Computed values

1. HfTaGe (I4/mmm), (001) surface, 14.6 Å film: HISS (remark: doubtful: it includes the strain energy of another functional's geometry) γ_surf 2.00 J m-2
2. (100) MgCdSSe surface (Pmn2_1), 6.2 Å thick film: BLYP (remark: doubtful: it includes the strain energy of another functional's geometry) γ_surf 0.31 J m-2
3. (10-11) Au4InGa2 surface (R-3m), 3.6 Å thick film: PBEsol γ_surf 0.66 J m-2
4. Sc4Ga2O (I4/mmm), (100) surface, 4.2 Å film: SevenNet-l3i5 (machine-learned potential) γ_surf 1.06 J m-2
5. (010) Y2Cu2O5 surface (C2/m), 3.9 Å thick film: PET-OMat-S (machine-learned potential) γ_surf 1.02 J m-2
6. (010) In4AlP2As3 surface (Cm), 8.4 Å thick film: rMS-RPBEl (remark: doubtful: it includes the strain energy of another functional's geometry) γ_surf 0.49 J m-2
7. MgNiSi (P4/nmm), (100) surface, 5.8 Å film: LDA (remark: doubtful: it includes the strain energy of another functional's geometry) γ_surf 1.46 J m-2
8. YbCuBi (P63mc), (10-10) surface, 4.0 Å film: PBEsol γ_surf 0.93 J m-2
9. Hf5C4N (I4/m), (001) surface, 9.2 Å film: optPBE-vdW (remark: doubtful: it includes the strain energy of another functional's geometry) γ_surf 1.89 J m-2
10. (110) ordered Nb2W0.5Mo2.5 surface (P4/mmm), 6.8 Å thick film: LDA (remark: doubtful: it includes the strain energy of another functional's geometry) γ_surf 3.30 J m-2
11. (100) TaPd8 surface (I4/mmm), 16.5 Å thick film: r2SCAN γ_surf 1.95 J m-2
12. (010) RuB surface (Immm), 12.3 Å thick film: vdW-DF3-opt2 (remark: doubtful: it includes the strain energy of another functional's geometry) γ_surf 3.39 J m-2
13. (11-20) HfTi2SiC4 surface (P3m1), 6.7 Å thick film: r²SCAN+rVV10 (remark: doubtful: it includes the strain energy of another functional's geometry) γ_surf 2.14 J m-2
14. (10-10) CoGa2Al6 surface (P-62m), 17.8 Å thick film: OFR2 (remark: doubtful: it includes the strain energy of another functional's geometry) γ_surf 0.98 J m-2
15. (100) CdZn2SSe2 surface (I-4m2), 10.0 Å thick film: LDA (remark: doubtful: it includes the strain energy of another functional's geometry) γ_surf 0.58 J m-2
16. Ti5WGe2Si2 (Cmmm), (100) surface, 5.3 Å film: r2SCAN γ_surf 1.89 J m-2